Computed values

Within r²SCAN+rVV10 and PBEsol+U, Cs2MnSnTe4 (space group #70) is found to have a wavenumber of the most intense infrared band of 162 cm-1, a highest infrared intensity among the vibrational modes of 369 km/mol, a ΣI_IR of 681 km/mol and a wavenumber of the highest-lying longitudinal polar phonon of 209 cm-1.